Simulation summary

According to DFT-PBEsol, lithium substituting for silicon (Li_Si) in L21 Co₂FeSi (1/8 substitution) has a substitution energy of 1.13 eV.

At the rev-vdW-DF2 level, Bi substituting for Se (site 2 of 5) in Pt5SSe5Te4 (P3m1) (1 in 15) (remark: doubtful: it includes the strain energy of another functional's geometry) shows a substitution energy of 0.02 eV.

At the BEEF-vdW level, Ca substituting for Cu (site 1 of 2) in Cu3AsSe4 (I-42m) (1 in 12) (remark: doubtful: it includes the strain energy of another functional's geometry) shows a substitution energy of -2.67 eV.

According to DFT-HSE06, zirconium substituting for tantalum (Zr_Ta) (8-fold site) in Mo1 Ta1 (I4/mmm, tetragonal) (1/16 substitution) has a substitution energy of 0.77 eV.

According to DFT-PBEsol, copper substituting for vanadium (Cu_V) (7-fold site) in Se4 V5 (I4/m, tetragonal) (1/15 substitution) has a substitution energy of 1.33 eV.

According to DFT-PBEsol, nickel substituting for copper (Ni_Cu) in velikite (Cu₂HgSnS₄) (1/8 substitution) has a substitution energy of 0.43 eV.

At the PET-OMat-S (machine-learned potential) level, germanium substituting for bismuth (Ge_Bi) (11-fold site) in a sheet of Bi1 Cu1 (1/16 substitution) shows a substitution energy of 0.32 eV.

According to MACE-MPA-0 (machine-learned potential), niobium substituting for tantalum (Nb_Ta) in Si1 Ta1 W1 (Pnma, orthorhombic) (1/8 substitution) has a substitution energy of -0.13 eV.

At the PET-MAD-S 1.6 (machine-learned potential) level, I substituting for Te in Ni5InTe (P4/mmm) (1 in 4) shows a substitution energy of 1.27 eV.

According to DFT-HSE06, carbon substituting for nitrogen (C_N) (site 2 of 3) in In3 N7 Sc4 (R3, rhombohedral) (1/14 substitution) has a substitution energy of 4.08 eV.

At the DFT-r2SCAN level, nickel substituting for gallium (Ni_Ga) in wurtzite GaN (1/18 substitution) shows a substitution energy of 2.95 eV.

At the DFT-PBEsol level, V substituting for Mg in NiAs-type MgTe (P63/mmc) (1 in 36) shows a substitution energy of 1.64 eV.

According to DFT-PBEsol, zirconium substituting for tantalum (Zr_Ta) in Al1 Ta3 (Pm3̄n, cubic) (1/24 substitution) has a substitution energy of 0.12 eV.

According to DFT-HSE06, lutetium substituting for gadolinium (Lu_Gd) in Gd1 Ni2 (Fd3̄m, cubic) (1/8 substitution) has a substitution energy of -0.31 eV.

According to BEEF-vdW, platinum substituting for palladium (Pt_Pd) in Cu13 Pd2 (P1̄, triclinic) (1/4 substitution) (remark: doubtful: it includes the strain energy of another functional's geometry) has a substitution energy of -0.15 eV.

According to DFT-PBEsol, Se substituting for P in BaCu4P2 (C2/m) (1 in 10) has a substitution energy of -0.23 eV.

At the DFT-r2SCAN level, sodium substituting for silicon (Na_Si) in hexagonal Ti₅Si₃ (1/12 substitution) shows a substitution energy of 5.77 eV.

According to DFT-r2SCAN, Zn substituting for In in Mg3Au2In (Pmc21) (1 in 4) (remark: doubtful) has a substitution energy of 0.25 eV.

According to DFT-HSE06, Sc substituting for Ti in TiTaAl4 (Cmcm) (1 in 6) has a substitution energy of -0.09 eV.

At the DFT-r2SCAN level, Ca substituting for Sr in SrMg11Pt (C2/m) (1 in 4) shows a substitution energy of 0.10 eV.

At the DFT-r2SCAN level, nickel substituting for copper (Ni_Cu) in Au1 Cu1 Ga2 O4 (P6̄m2, hexagonal) (1/4 substitution) shows a substitution energy of 0.59 eV.

At the DFT-PBEsol level, Ag substituting for Ta in TaAs (I41md) (1 in 18) shows a substitution energy of 3.37 eV.

According to DFT-HSE06, Cl substituting for O (site 2 of 6) in Ca4LaB3O10 (Cm) (1 in 20) has a substitution energy of 5.15 eV.

At the DFT-PBEsol level, As substituting for Cu in Cu2ZnSiSe4 (Pmn21) (1 in 8) shows a substitution energy of 2.16 eV.

According to PET-MAD-S 1.6 (machine-learned potential), Al substituting for Si (site 1 of 2) in Nb3WSi2C6 (P3m1) (1 in 6) has a substitution energy of -0.39 eV.

According to DFT-PBEsol, arsenic substituting for tellurium (As_Te) (site 2 of 2) in Pb4 Se2 Sn1 Te3 (C2/m, monoclinic) (1/9 substitution) has a substitution energy of 1.06 eV.

According to DFT-PBEsol, iron substituting for iridium (Fe_Ir) in Ir1 Ni1 Ta1 Zn1 (I4̄m2, tetragonal) (1/8 substitution) has a substitution energy of 0.95 eV.

At the DFT-PBEsol level, cadmium substituting for silver (Cd_Ag) (site 3 of 6) in Ag2 Cu1 (P3m1, trigonal) (1/24 substitution) shows a substitution energy of -0.23 eV.

According to DFT-r2SCAN, silicon substituting for germanium (Si_Ge) in Ge1 Ni1 Pd1 (P4/nmm, tetragonal) (1/8 substitution) has a substitution energy of -0.63 eV.

At the optB88-vdW level, magnesium substituting for cobalt (Mg_Co) in Ba2 Co1 N1 Zn1 (P4/mmm, tetragonal) (1/6 substitution) (remark: doubtful: it includes the strain energy of another functional's geometry) shows a substitution energy of 0.43 eV.

According to DFT-r2SCAN, tin substituting for aluminum (Sn_Al) (next to 3 Mg and 6 Y) in Al1 Mg1 Y1 (P31m, trigonal) (1/9 substitution) has a substitution energy of -0.93 eV.

According to DFT-HSE06, hafnium substituting for calcium (Hf_Ca) in Ca1 Ge2 Rh2 (I4/mmm, tetragonal) (1/5 substitution) has a substitution energy of 1.24 eV.